Relaxed structures from a DFT study of Co substituting for Si at the coincidence interface of tetragonal MoSi2(110) with β-Si3N4(0001)

They can include metastable forms and reference structures, such as a clean host or a free molecule. Learned potentials proposed many of the starting structures, and made any amorphous part.

A periodic cell (CoMo18N32Si59, net moment 1 μB), relaxed in r2SCAN with the first 23 atoms held:
110
Lattice="6.7653 3.9183 0 -6.7868 3.9183 0 -1.0811 -1.0037 25.6823" pbc="T T T"
Si 0.941 5.972 0.062
Si -1.413 4.756 0.24
Mo -3.772 3.502 0.374
Si 0.759 0.897 0.512
Mo 5.305 3.437 0.501
Si 3.086 4.744 0.546
Mo 0.748 3.453 0.586
N -0.237 2.461 22.421
N 4.633 2.502 22.407
N -4.623 2.764 22.398
Si 1.504 2.248 22.485
Si 3.913 4.116 22.478
Si 1.093 5.274 22.542
N 2.167 3.876 22.606
N -2.298 1.153 23.783
N 2.047 1.276 23.806
Si -4.085 3.576 23.821
Si -1.153 2.476 23.9
N -2.33 3.887 23.904
Si -1.728 5.633 23.895
N 0.05 5.395 23.954
Si -2.576 1.001 25.525
Si 1.743 1.267 25.553
Si -0.373 0.169 2.648
Si -4.873 2.8 2.645
Si -2.632 4.093 2.564
Mo -2.621 1.496 2.732
Mo 1.903 1.471 2.725
Si -0.373 2.783 2.701
Si 4.161 2.772 2.654
Si 1.901 4.091 2.698
Mo -0.366 5.399 2.707
Si 0.795 0.824 4.906
Si -1.484 2.128 4.949
Si 3.038 2.124 4.929
Mo -3.736 3.437 4.945
Mo 5.294 3.434 4.947
Si -1.475 4.745 4.902
Si 3.041 4.749 4.916
Si 0.761 6.038 4.916
Mo 0.776 3.432 4.961
Si -0.34 0.151 7.2
Mo -2.591 1.465 7.182
Mo 1.922 1.474 7.177
Si -4.852 2.773 7.181
Si -0.331 2.779 7.197
Si 4.187 2.787 7.176
Si -2.608 4.075 7.203
Si 1.904 4.078 7.226
Mo -0.343 5.383 7.182
Si 0.805 0.806 9.419
Si 3.082 2.131 9.415
Mo -3.716 3.425 9.408
Mo 5.322 3.42 9.415
Si -1.464 2.116 9.463
Mo 0.801 3.447 9.455
Si -1.45 4.731 9.474
Si 3.02 4.715 9.476
Si 0.796 6.029 9.531
Mo 1.928 1.514 11.513
Si -0.34 0.219 11.579
Mo -2.653 1.362 11.595
Si -2.585 3.986 11.614
Mo -0.317 5.402 11.696
Co 1.969 4.077 11.915
Si 4.198 2.549 11.984
Si -0.424 2.714 12.196
Si -4.926 3.037 12.206
N 4.697 2.562 13.776
Si 1.515 2.186 13.877
N -4.74 2.745 13.932
N 2.189 3.877 13.898
Si 3.994 4.208 13.862
Si 1.033 5.224 13.918
N -0.21 2.492 13.952
N -2.384 3.892 15.13
Si -1.685 5.512 15.196
N -2.321 1.069 15.335
N 1.966 1.361 15.336
Si -1.296 2.502 15.267
Si -4.129 3.671 15.261
N 0.052 5.282 15.342
Si 1.439 2.259 16.733
N -0.321 2.456 16.727
N 4.644 2.456 16.674
N -4.633 2.828 16.715
N 2.155 3.883 16.695
Si 3.92 4.075 16.724
Si 1.097 5.307 16.744
Si -4.13 3.691 18.142
N -2.368 3.881 18.121
Si -1.653 5.504 18.124
N -2.337 1 18.161
N 1.924 1.389 18.164
Si -1.315 2.451 18.153
N 0.112 5.329 18.179
Si 1.447 2.257 19.602
N -0.317 2.436 19.585
N 4.66 2.451 19.569
N -4.633 2.836 19.577
N 2.16 3.879 19.622
Si 3.925 4.068 19.597
Si 1.107 5.307 19.623
N -2.334 1.016 21.017
N 1.955 1.385 21.023
Si -1.295 2.45 21.03
Si -4.115 3.682 21.005
Si -1.643 5.506 21.016
N -2.353 3.879 21.061
N 0.117 5.312 21.066

A periodic cell (CoMo18N32Si59, net moment 1.5 μB), relaxed in r2SCAN with the first 23 atoms held:
110
Lattice="6.7653 3.9183 0 -6.7868 3.9183 0 -1.0811 -1.0037 25.6823" pbc="T T T"
Si 0.941 5.972 0.062
Si -1.413 4.756 0.24
Mo -3.772 3.502 0.374
Si 0.759 0.897 0.512
Mo 5.305 3.437 0.501
Si 3.086 4.744 0.546
Mo 0.748 3.453 0.586
N -0.237 2.461 22.421
N 4.633 2.502 22.407
N -4.623 2.764 22.398
Si 1.504 2.248 22.485
Si 3.913 4.116 22.478
Si 1.093 5.274 22.542
N 2.167 3.876 22.606
N -2.298 1.153 23.783
N 2.047 1.276 23.806
Si -4.085 3.576 23.821
Si -1.153 2.476 23.9
N -2.33 3.887 23.904
Si -1.728 5.633 23.895
N 0.05 5.395 23.954
Si -2.576 1.001 25.525
Si 1.743 1.267 25.553
Si -4.873 2.789 2.647
Si -2.632 4.084 2.567
Si -0.373 0.159 2.65
Mo -2.622 1.486 2.734
Mo 1.902 1.462 2.729
Si -0.374 2.773 2.699
Si 4.161 2.762 2.655
Si 1.902 4.081 2.7
Mo -0.366 5.388 2.709
Si 0.795 0.804 4.911
Si 3.04 2.106 4.936
Mo -3.736 3.418 4.946
Mo 5.292 3.416 4.949
Si -1.475 4.728 4.904
Si 3.042 4.73 4.919
Si 0.761 6.022 4.921
Si -1.482 2.11 4.951
Mo 0.776 3.413 4.962
Si -0.344 0.121 7.207
Mo -2.593 1.44 7.188
Mo 1.928 1.441 7.18
Si -4.852 2.747 7.192
Si -0.326 2.755 7.202
Si 4.185 2.756 7.188
Si -2.604 4.053 7.198
Si 1.901 4.053 7.222
Mo -0.345 5.364 7.177
Si 0.808 0.773 9.428
Mo -3.722 3.379 9.417
Mo 0.792 3.394 9.42
Mo 5.302 3.38 9.43
Si -1.449 2.085 9.454
Si 3.05 2.082 9.453
Si -1.419 4.699 9.465
Si 3.03 4.694 9.469
Si 0.804 6.011 9.547
Si -0.353 0.239 11.571
Mo 1.943 1.335 11.585
Mo -2.636 1.417 11.576
Si -2.521 3.998 11.582
Mo -0.299 5.427 11.72
Si 1.948 3.923 11.844
Si 4.176 2.598 11.934
Co -4.722 2.843 12.144
Si -0.451 2.676 12.244
N 4.729 2.599 13.733
N 2.191 3.894 13.843
Si 4.018 4.259 13.826
Si 1.529 2.198 13.887
N -4.682 2.746 13.948
Si 1.051 5.274 13.916
N -0.187 2.51 13.978
N -2.358 3.923 15.129
Si -1.668 5.546 15.175
N -2.311 1.091 15.325
N 1.992 1.384 15.344
Si -1.285 2.527 15.281
Si -4.098 3.695 15.261
N 0.068 5.325 15.336
Si 1.452 2.282 16.738
N -0.309 2.474 16.736
N 4.654 2.479 16.66
N -4.615 2.852 16.716
N 2.163 3.907 16.685
Si 3.927 4.097 16.713
Si 1.111 5.336 16.739
Si -4.119 3.71 18.145
N -2.358 3.899 18.121
Si -1.644 5.523 18.113
N -2.331 1.015 18.157
N 1.934 1.408 18.167
Si -1.308 2.466 18.157
N 0.121 5.349 18.172
Si 1.451 2.269 19.605
N -0.313 2.445 19.589
N 4.666 2.462 19.564
N -4.628 2.848 19.575
N 2.163 3.891 19.621
Si 3.929 4.078 19.593
Si 1.111 5.319 19.619
N -2.333 1.02 21.017
N 1.958 1.391 21.024
Si -1.294 2.455 21.031
Si -4.112 3.687 21.007
Si -1.641 5.512 21.011
N -2.351 3.885 21.061
N 0.119 5.319 21.063

A periodic cell (CoMo18N32Si59, net moment 1.6 μB), relaxed in r2SCAN with the first 23 atoms held:
110
Lattice="6.7653 3.9183 0 -6.7868 3.9183 0 -1.0811 -1.0037 25.6823" pbc="T T T"
Si 0.941 5.972 0.062
Si -1.413 4.756 0.24
Mo -3.772 3.502 0.374
Si 0.759 0.897 0.512
Mo 5.305 3.437 0.501
Si 3.086 4.744 0.546
Mo 0.748 3.453 0.586
N -0.237 2.461 22.421
N 4.633 2.502 22.407
N -4.623 2.764 22.398
Si 1.504 2.248 22.485
Si 3.913 4.116 22.478
Si 1.093 5.274 22.542
N 2.167 3.876 22.606
N -2.298 1.153 23.783
N 2.047 1.276 23.806
Si -4.085 3.576 23.821
Si -1.153 2.476 23.9
N -2.33 3.887 23.904
Si -1.728 5.633 23.895
N 0.05 5.395 23.954
Si -2.576 1.001 25.525
Si 1.743 1.267 25.553
Si -0.352 0.16 2.641
Si -4.853 2.791 2.635
Si 4.181 2.762 2.65
Si -2.612 4.085 2.554
Mo -2.599 1.489 2.72
Mo 1.925 1.464 2.713
Si -0.353 2.772 2.694
Si 1.923 4.081 2.689
Mo -0.344 5.391 2.692
Si 0.831 0.806 4.891
Si -1.444 2.111 4.933
Si 3.077 2.107 4.916
Mo -3.699 3.421 4.924
Mo 0.813 3.416 4.942
Mo 5.331 3.416 4.931
Si -1.44 4.728 4.881
Si 3.079 4.73 4.902
Si 0.798 6.024 4.899
Mo 1.974 1.445 7.148
Si -0.284 0.134 7.186
Mo -2.54 1.435 7.161
Si -4.802 2.748 7.156
Si -0.277 2.758 7.181
Si 4.238 2.756 7.169
Si 1.958 4.049 7.194
Si -2.558 4.052 7.173
Mo -0.292 5.369 7.153
Si 0.905 0.791 9.429
Si -1.384 2.088 9.425
Si 3.144 2.101 9.402
Mo -3.644 3.378 9.358
Mo 0.855 3.385 9.387
Mo 5.373 3.378 9.405
Si -1.395 4.69 9.428
Si 3.1 4.689 9.461
Si 0.864 5.991 9.458
Si -0.16 0.137 11.562
Mo -2.508 1.28 11.564
Mo 2.107 1.43 11.551
Si -2.517 3.936 11.59
Mo -0.274 5.353 11.604
Si 1.955 4.021 11.873
Co 4.419 2.588 12.15
Si -0.416 2.684 12.166
Si -4.701 2.874 12.209
Si 1.449 2.172 13.881
N -0.287 2.443 13.921
N 2.015 3.917 13.851
Si 3.806 4.217 13.91
Si 0.827 5.279 13.914
N 4.431 2.591 13.973
N -4.843 2.721 13.961
N -2.466 3.882 15.146
N 1.897 1.356 15.34
Si -1.375 2.498 15.259
Si -4.213 3.65 15.261
Si -1.812 5.512 15.276
N -2.426 1.09 15.354
N -0.071 5.298 15.383
Si 1.375 2.259 16.733
N -0.385 2.45 16.715
N 4.554 2.459 16.747
N -4.709 2.829 16.729
N 2.081 3.888 16.693
Si 3.846 4.083 16.747
Si 1.02 5.312 16.751
Si -4.181 3.693 18.143
N -2.417 3.881 18.136
N -2.387 1.007 18.176
N 1.873 1.39 18.163
Si -1.363 2.453 18.154
N 0.062 5.324 18.203
Si -1.704 5.504 18.162
Si 1.416 2.258 19.602
N -0.348 2.438 19.581
N 4.629 2.453 19.601
N -4.666 2.837 19.583
N 2.132 3.879 19.63
Si 3.895 4.069 19.611
Si 1.079 5.306 19.628
N -2.349 1.02 21.023
N 1.939 1.385 21.021
Si -1.308 2.452 21.033
Si -4.129 3.683 21.002
Si -1.654 5.502 21.026
N -2.366 3.879 21.069
N 0.104 5.309 21.079

A periodic cell (CoMo18N32Si59, net moment 1.9 μB), relaxed in r2SCAN with the first 23 atoms held:
110
Lattice="6.7653 3.9183 0 -6.7868 3.9183 0 -1.0811 -1.0037 25.6823" pbc="T T T"
Si 0.941 5.972 0.062
Si -1.413 4.756 0.24
Mo -3.772 3.502 0.374
Si 0.759 0.897 0.512
Mo 5.305 3.437 0.501
Si 3.086 4.744 0.546
Mo 0.748 3.453 0.586
N -0.237 2.461 22.421
N 4.633 2.502 22.407
N -4.623 2.764 22.398
Si 1.504 2.248 22.485
Si 3.913 4.116 22.478
Si 1.093 5.274 22.542
N 2.167 3.876 22.606
N -2.298 1.153 23.783
N 2.047 1.276 23.806
Si -4.085 3.576 23.821
Si -1.153 2.476 23.9
N -2.33 3.887 23.904
Si -1.728 5.633 23.895
N 0.05 5.395 23.954
Si -2.576 1.001 25.525
Si 1.743 1.267 25.553
Si -4.881 2.803 2.648
Si -2.639 4.096 2.566
Si -0.38 0.172 2.65
Mo -2.628 1.498 2.735
Mo 1.895 1.474 2.728
Si -0.381 2.786 2.7
Si 4.153 2.775 2.654
Si 1.894 4.095 2.699
Mo -0.374 5.401 2.711
Si 0.781 0.828 4.905
Si 3.028 2.13 4.934
Mo -3.748 3.441 4.947
Si -1.488 4.749 4.906
Si 3.029 4.756 4.918
Si 0.747 6.044 4.925
Si -1.495 2.136 4.954
Mo 0.763 3.439 4.963
Mo 5.281 3.439 4.952
Si -0.363 0.159 7.208
Mo -2.613 1.478 7.191
Mo 1.908 1.476 7.171
Si -4.877 2.783 7.186
Si -0.348 2.788 7.207
Si 4.17 2.791 7.186
Si -2.624 4.087 7.215
Si 1.891 4.09 7.216
Mo -0.366 5.399 7.19
Si 0.757 0.82 9.399
Si 3.056 2.139 9.405
Mo -3.764 3.439 9.412
Mo 0.778 3.449 9.398
Mo 5.288 3.433 9.433
Si -1.49 2.156 9.48
Si -1.461 4.74 9.541
Si 3.024 4.737 9.491
Si 0.773 6.034 9.549
Mo 1.86 1.528 11.488
Si -0.353 0.272 11.584
Mo -2.626 1.47 11.618
Co -2.59 3.927 11.636
Si 1.958 3.995 11.833
Mo -0.316 5.435 11.762
Si 4.144 2.422 11.979
Si -4.942 3.105 12.213
Si -0.422 2.764 12.259
N 4.734 2.562 13.752
Si 4.021 4.204 13.837
Si 1.544 2.172 13.863
N -4.664 2.714 13.916
N 2.208 3.877 13.884
Si 1.059 5.227 13.927
N -0.17 2.497 13.985
N -2.35 3.891 15.13
Si -1.66 5.515 15.19
N -2.292 1.06 15.323
N 2.001 1.351 15.327
Si -1.271 2.498 15.284
Si -4.091 3.661 15.256
N 0.078 5.301 15.345
Si 1.464 2.252 16.727
N -0.297 2.449 16.738
N 4.66 2.454 16.667
N -4.605 2.823 16.712
N 2.173 3.879 16.693
Si 3.937 4.074 16.715
Si 1.119 5.306 16.747
Si -4.111 3.689 18.142
N -2.35 3.878 18.121
Si -1.638 5.503 18.12
N -2.323 0.998 18.156
N 1.941 1.385 18.163
Si -1.299 2.447 18.156
N 0.127 5.33 18.177
Si 1.457 2.254 19.601
N -0.307 2.432 19.589
N 4.67 2.45 19.565
N -4.622 2.834 19.576
N 2.168 3.877 19.622
Si 3.933 4.066 19.593
Si 1.117 5.306 19.623
N -2.331 1.014 21.015
N 1.96 1.385 21.025
Si -1.291 2.449 21.029
Si -4.11 3.681 21.006
Si -1.639 5.506 21.014
N -2.348 3.879 21.061
N 0.121 5.313 21.064

A periodic cell (CoMo18N32Si59, net moment 1.1 μB), relaxed in r2SCAN with the first 23 atoms held:
110
Lattice="6.7653 3.9183 0 -6.7868 3.9183 0 -1.0811 -1.0037 25.6823" pbc="T T T"
Si 0.941 5.972 0.062
Si -1.413 4.756 0.24
Mo -3.772 3.502 0.374
Si 0.759 0.897 0.512
Mo 5.305 3.437 0.501
Si 3.086 4.744 0.546
Mo 0.748 3.453 0.586
N -0.237 2.461 22.421
N 4.633 2.502 22.407
N -4.623 2.764 22.398
Si 1.504 2.248 22.485
Si 3.913 4.116 22.478
Si 1.093 5.274 22.542
N 2.167 3.876 22.606
N -2.298 1.153 23.783
N 2.047 1.276 23.806
Si -4.085 3.576 23.821
Si -1.153 2.476 23.9
N -2.33 3.887 23.904
Si -1.728 5.633 23.895
N 0.05 5.395 23.954
Si -2.576 1.001 25.525
Si 1.743 1.267 25.553
Si -0.349 0.144 2.641
Si 4.184 2.746 2.645
Si -4.85 2.776 2.635
Si -2.61 4.071 2.556
Mo 1.927 1.448 2.716
Mo -2.596 1.473 2.722
Si -0.348 2.757 2.696
Si 1.927 4.065 2.691
Mo -0.342 5.377 2.693
Si 0.838 0.78 4.891
Si -1.439 2.083 4.936
Si 3.08 2.08 4.916
Mo -3.693 3.393 4.925
Mo 0.819 3.388 4.946
Mo 5.336 3.388 4.931
Si -1.433 4.698 4.879
Si 3.085 4.701 4.902
Si 0.804 5.994 4.897
Si -0.284 0.092 7.182
Mo -2.538 1.397 7.16
Mo 1.984 1.413 7.16
Si -4.793 2.714 7.152
Si -0.261 2.72 7.189
Si 4.243 2.711 7.162
Si -2.55 4.009 7.173
Si 1.972 4.016 7.202
Mo -0.278 5.32 7.156
Si 0.881 0.71 9.413
Si -1.361 2.035 9.389
Si 3.149 2.044 9.434
Mo -3.634 3.332 9.363
Mo 5.394 3.338 9.368
Si -1.405 4.649 9.41
Si 0.883 5.958 9.435
Mo 0.85 3.326 9.456
Si 3.157 4.654 9.494
Mo 1.966 1.409 11.527
Mo -0.198 5.217 11.547
Si -0.182 -0.064 11.586
Mo -2.386 1.408 11.624
Si -2.537 4.015 11.584
Si 2.107 4.01 11.857
Co -0.369 2.649 12.133
Si 4.429 2.483 12.21
Si -4.679 2.862 12.196
N 2.049 3.959 13.829
Si 1.448 2.229 13.872
N -0.274 2.541 13.945
Si 3.821 4.287 13.925
Si 0.821 5.316 13.895
N -4.834 2.748 13.951
N 4.425 2.652 13.975
N -2.475 3.94 15.146
N 1.88 1.393 15.331
Si -1.38 2.563 15.271
Si -4.221 3.692 15.251
Si -1.814 5.57 15.274
N -2.42 1.148 15.367
N -0.07 5.336 15.373
Si 1.371 2.293 16.73
N -0.387 2.498 16.725
N 4.559 2.502 16.749
N -4.712 2.865 16.719
N 2.082 3.922 16.685
Si 1.018 5.346 16.741
Si 3.845 4.123 16.752
Si -4.184 3.72 18.138
N -2.42 3.912 18.136
N -2.389 1.037 18.183
N 1.87 1.417 18.157
Si -1.365 2.485 18.162
N 0.062 5.351 18.197
Si -1.703 5.533 18.158
Si 1.415 2.275 19.602
N -0.348 2.457 19.585
N 4.63 2.472 19.602
N -4.667 2.855 19.577
N 2.131 3.896 19.627
Si 3.894 4.087 19.613
Si 1.078 5.323 19.622
N -2.349 1.028 21.027
N 1.938 1.394 21.018
Si -1.309 2.46 21.036
Si -4.13 3.691 21.002
Si -1.653 5.511 21.023
N -2.368 3.887 21.069
N 0.104 5.317 21.076

A periodic cell (CoMo18N32Si59, net moment 2.4 μB), relaxed in r2SCAN with the first 23 atoms held:
110
Lattice="6.7653 3.9183 0 -6.7868 3.9183 0 -1.0811 -1.0037 25.6823" pbc="T T T"
Si 0.941 5.972 0.062
Si -1.413 4.756 0.24
Mo -3.772 3.502 0.374
Si 0.759 0.897 0.512
Mo 5.305 3.437 0.501
Si 3.086 4.744 0.546
Mo 0.748 3.453 0.586
N -0.237 2.461 22.421
N 4.633 2.502 22.407
N -4.623 2.764 22.398
Si 1.504 2.248 22.485
Si 3.913 4.116 22.478
Si 1.093 5.274 22.542
N 2.167 3.876 22.606
N -2.298 1.153 23.783
N 2.047 1.276 23.806
Si -4.085 3.576 23.821
Si -1.153 2.476 23.9
N -2.33 3.887 23.904
Si -1.728 5.633 23.895
N 0.05 5.395 23.954
Si -2.576 1.001 25.525
Si 1.743 1.267 25.553
Si -4.887 2.808 2.645
Si -2.645 4.101 2.567
Si -0.386 0.178 2.65
Mo -2.635 1.504 2.737
Mo 1.889 1.479 2.729
Si -0.387 2.793 2.699
Si 4.148 2.782 2.656
Si 1.888 4.101 2.701
Mo -0.379 5.406 2.712
Si 0.769 0.839 4.908
Si 3.016 2.142 4.931
Mo -3.759 3.452 4.948
Si -1.499 4.762 4.905
Si 3.018 4.767 4.923
Si 0.737 6.055 4.924
Si -1.507 2.146 4.954
Mo 0.752 3.449 4.964
Mo 5.269 3.45 4.952
Si -0.379 0.175 7.209
Mo -2.626 1.486 7.197
Mo 1.891 1.491 7.172
Si -4.889 2.801 7.187
Si -0.366 2.798 7.205
Si 4.152 2.806 7.184
Si -2.64 4.101 7.203
Si 1.874 4.099 7.22
Mo -0.381 5.416 7.193
Si 0.758 0.826 9.405
Si 3.029 2.163 9.407
Mo -3.754 3.463 9.406
Mo 0.75 3.463 9.401
Si -1.496 2.123 9.525
Mo 5.259 3.45 9.45
Si -1.468 4.751 9.477
Si 2.985 4.788 9.483
Si 0.746 6.059 9.563
Mo 1.87 1.508 11.512
Co -0.488 0.44 11.628
Si -2.642 4.088 11.582
Mo -2.741 1.517 11.659
Si 1.884 4 11.744
Mo -0.332 5.431 11.756
Si 4.181 2.638 11.905
Si -5.119 3.135 12.244
Si -0.475 2.839 12.297
N 4.758 2.576 13.737
Si 1.55 2.188 13.871
N -4.572 2.669 13.859
N 2.236 3.868 13.915
Si 4.034 4.201 13.867
Si 1.087 5.197 13.912
N -0.16 2.552 14.008
N -2.329 3.903 15.136
Si -4.064 3.655 15.239
Si -1.638 5.531 15.176
N -2.272 1.068 15.339
N 1.993 1.332 15.319
Si -1.254 2.51 15.301
N 0.106 5.329 15.328
Si 1.476 2.245 16.728
N -4.583 2.818 16.697
N 2.186 3.873 16.698
Si 3.951 4.074 16.723
Si 1.135 5.305 16.74
N -2.112 6.374 16.662
N -0.283 2.452 16.75
Si -4.098 3.684 18.136
N -2.338 3.877 18.12
Si -1.627 5.503 18.115
N -2.314 0.998 18.162
N 1.951 1.38 18.163
Si -1.289 2.446 18.164
N 0.139 5.332 18.169
Si 1.464 2.251 19.601
N -0.299 2.43 19.594
N 4.677 2.448 19.562
N -4.614 2.832 19.571
N 2.174 3.874 19.621
Si 3.939 4.064 19.595
Si 1.123 5.304 19.62
N -2.328 1.013 21.016
N 1.964 1.382 21.025
Si -1.288 2.448 21.031
Si -4.106 3.679 21.005
Si -1.636 5.506 21.014
N -2.345 3.878 21.059
N 0.125 5.313 21.06

A slab (CoMo18N32Si59, net moment 1.7 μB), relaxed in r2SCAN with the first 23 atoms held:
110
Lattice="6.7653 3.9183 0 -6.7868 3.9183 0 0 0 36.77" pbc="T T F"
N -0.237 2.461 15.292
N -4.623 2.764 15.269
Si 3.913 4.116 15.349
N -2.154 6.42 15.278
Si 1.504 2.248 15.356
Si 1.093 5.274 15.412
N 2.167 3.876 15.477
N 2.047 1.276 16.677
Si -4.085 3.576 16.692
N 4.467 5.071 16.654
Si -1.153 2.476 16.771
N -2.33 3.887 16.775
N 0.05 5.395 16.824
Si -1.728 5.633 16.766
Si 1.743 1.267 18.424
Si 4.189 4.919 18.395
Si -0.14 4.968 18.615
Si -2.494 3.752 18.793
Mo 1.912 6.416 18.927
Mo -0.333 2.449 19.139
Si 2.005 3.74 19.099
Si 6.443 3.812 19.066
Mo -2.563 6.351 19.054
N 2.17 3.867 6.498
N -0.301 2.464 6.699
N -4.592 2.795 6.699
N -2.16 6.349 6.703
Si 1.283 2.417 6.935
Si 3.869 3.822 6.936
Si 1.355 5.358 6.942
Si -1.312 2.446 8.045
Si -4.104 3.682 8.044
Si -1.638 5.48 8.048
N 1.977 1.416 8.137
N -2.352 3.869 8.073
N 4.381 4.925 8.137
N 0.143 5.256 8.146
N 2.169 3.867 9.544
Si 1.425 2.241 9.604
N -0.336 2.396 9.563
N -4.633 2.862 9.563
Si 3.951 4.034 9.604
Si 1.13 5.324 9.614
N -2.08 6.353 9.566
N 1.94 1.387 11.025
Si -1.308 2.441 11.001
Si -4.11 3.687 10.997
N -2.352 3.871 11.017
N 4.431 4.91 11.022
N 0.136 5.306 11.041
Si -1.631 5.486 11.004
N -0.31 2.425 12.444
N -4.625 2.834 12.44
N -2.109 6.364 12.444
Si 1.454 2.251 12.467
N 2.172 3.87 12.489
Si 3.936 4.058 12.466
Si 1.123 5.301 12.49
N 1.958 1.383 13.893
Si -1.289 2.448 13.892
Si -4.109 3.679 13.871
N -2.347 3.876 13.938
N 4.435 4.931 13.885
N 0.124 5.307 13.933
Si -1.637 5.502 13.889
Si -3.727 3.095 21.124
Si 5.298 3.089 21.207
Si -3.717 5.695 21.211
Si 0.799 5.722 21.202
Mo 0.808 0.473 21.289
Si -1.466 1.788 21.255
Si 0.806 3.095 21.255
Mo -1.46 4.4 21.272
Mo 3.049 4.417 21.294
Si 1.935 1.134 23.497
Mo -0.325 2.44 23.526
Mo 4.19 2.444 23.52
Si -2.576 3.756 23.458
Si 1.943 3.758 23.474
Si 6.459 3.753 23.469
Si -0.342 5.05 23.477
Si 4.18 5.054 23.509
Mo 1.928 6.365 23.514
Si 0.805 5.713 25.748
Mo 0.813 0.486 25.762
Si -1.444 1.797 25.757
Si 3.076 1.791 25.752
Si -3.721 3.092 25.756
Si 0.802 3.099 25.762
Si 5.322 3.09 25.758
Mo -1.452 4.405 25.759
Mo 3.062 4.401 25.764
Si 1.929 1.134 28.034
Mo -0.324 2.441 27.998
Mo 4.193 2.44 27.997
Si 6.468 3.748 28.045
Si -2.573 3.755 28.032
Si 1.942 3.764 28.047
Si 4.181 5.045 28.034
Mo 1.928 6.362 28.003
Si -0.328 5.055 28.055
Mo 0.805 0.478 30.189
Mo -1.431 4.415 30.196
Mo 3.054 4.396 30.19
Si -1.431 1.801 30.264
Si 3.088 1.8 30.263
Si -3.762 3.065 30.275
Si 0.797 3.087 30.267
Si 5.313 3.09 30.266
Co 0.771 5.692 30.428

A slab (CoMo18N32Si59, net moment 2 μB), relaxed in r2SCAN with the first 23 atoms held:
110
Lattice="6.7653 3.9183 0 -6.7868 3.9183 0 0 0 36.77" pbc="T T F"
N -0.237 2.461 15.292
N -4.623 2.764 15.269
Si 3.913 4.116 15.349
N -2.154 6.42 15.278
Si 1.504 2.248 15.356
Si 1.093 5.274 15.412
N 2.167 3.876 15.477
N 2.047 1.276 16.677
Si -4.085 3.576 16.692
N 4.467 5.071 16.654
Si -1.153 2.476 16.771
N -2.33 3.887 16.775
N 0.05 5.395 16.824
Si -1.728 5.633 16.766
Si 1.743 1.267 18.424
Si 4.189 4.919 18.395
Si -0.14 4.968 18.615
Si -2.494 3.752 18.793
Mo 1.912 6.416 18.927
Mo -0.333 2.449 19.139
Si 2.005 3.74 19.099
Si 6.443 3.812 19.066
Mo -2.563 6.351 19.054
N 2.169 3.866 6.498
N -0.301 2.463 6.699
N -4.592 2.794 6.699
N -2.16 6.348 6.703
Si 1.283 2.416 6.935
Si 3.869 3.821 6.936
Si 1.354 5.357 6.942
Si -1.312 2.446 8.046
Si -4.104 3.682 8.044
Si -1.638 5.479 8.048
N 1.977 1.416 8.137
N -2.352 3.869 8.073
N 4.381 4.925 8.137
N 0.143 5.255 8.146
N 2.169 3.867 9.544
Si 1.424 2.24 9.604
N -0.336 2.396 9.563
N -4.634 2.862 9.563
Si 3.951 4.034 9.604
Si 1.13 5.324 9.615
N -2.081 6.352 9.566
N 1.94 1.386 11.025
Si -1.309 2.441 11.002
Si -4.111 3.687 10.998
N -2.352 3.87 11.017
N 4.431 4.91 11.022
N 0.135 5.306 11.041
Si -1.632 5.486 11.004
N -0.31 2.424 12.444
N -4.625 2.833 12.44
N -2.109 6.363 12.444
Si 1.453 2.251 12.467
N 2.172 3.87 12.489
Si 3.936 4.058 12.466
Si 1.123 5.301 12.49
N 1.958 1.383 13.893
Si -1.289 2.448 13.892
Si -4.109 3.679 13.872
N -2.347 3.876 13.938
N 4.435 4.931 13.885
N 0.124 5.307 13.933
Si -1.637 5.502 13.889
Si -3.725 3.096 21.123
Si 5.299 3.091 21.207
Si -3.717 5.695 21.214
Si 0.8 5.723 21.203
Mo 0.81 0.476 21.285
Si -1.462 1.79 21.263
Si 0.809 3.096 21.255
Mo -1.458 4.401 21.266
Mo 3.052 4.418 21.29
Si 1.938 1.137 23.502
Mo -0.32 2.445 23.526
Mo 4.192 2.445 23.507
Si -2.577 3.759 23.454
Si 1.94 3.757 23.476
Si 6.461 3.753 23.467
Si -0.339 5.051 23.482
Si 4.182 5.056 23.508
Mo 1.928 6.366 23.499
Mo 0.811 0.478 25.748
Si -3.716 3.097 25.74
Si 5.322 3.093 25.749
Mo -1.462 4.406 25.744
Mo 3.068 4.407 25.734
Si -1.446 1.794 25.761
Si 3.069 1.811 25.769
Si 0.825 3.111 25.823
Si 0.815 5.7 25.761
Si 1.917 1.18 28.021
Mo -0.368 2.417 28.008
Si -2.584 3.767 28.032
Si -0.304 5.014 28.02
Si 4.097 5.002 28.003
Mo -2.552 6.341 27.996
Mo 1.928 6.404 27.993
Si -0.32 7.659 28.033
Co 1.845 3.698 28.107
Mo 0.811 0.479 30.198
Si -1.439 1.8 30.24
Si 3.084 1.82 30.219
Si 0.796 3.087 30.226
Mo -1.462 4.401 30.2
Mo 3.063 4.405 30.19
Si 0.831 5.715 30.219
Si -3.744 3.082 30.265
Si -1.487 6.985 30.267
